Simulation summary

Crystal	Symmetry	Functional	Bulk modulus [GPa]
FeMgO₄	Pnc2	PBEsol	122